Within PBEsol, Te (Pm-3m, cubic) is found to have an average DOS within approximately ±0.2 eV of the Fermi level of 0.569 states/eV per atom and an avg. Fermi velocity v<sub>F</sub> of 15.76 10⁵ m/s.

α-cristobalite O<sub>2</sub>Si(0 0 1) (P4<sub>1</sub>2<sub>1</sub>2, tetragonal) (slab thickness = 5.3 Å) was studied in PBE+D3(BJ), where its electron affinity (EA) equals 4.19 eV. Experimentally, O2Si (amorphous) has an electron affinity of 0.9 eV (298 K).

MoP<sub>4</sub>(0 0 1) (C2/c, monoclinic) (slab thickness = 10.8 Å) was studied in PBEsol, where its average DOS within approximately ±0.2 eV of the Fermi level equals 0.302 states/eV per atom.

Within PBEsol, the Te<sub>As</sub> defect in ordered GaP<sub>0.5</sub>As<sub>0.25</sub>Sb<sub>0.25</sub> (R3m, rhombohedral) (1/4 substitution) is found to have a lattice constant a of 4.046 Å, an average distance from the dopant site to its 4 nearest neighbors of 2.683 Å and a volume change per atom of 2.609 %.